Calculated properties

Sb2Se (P-3m1) / HSE / calculated VBM–CBM gap 0.00 eV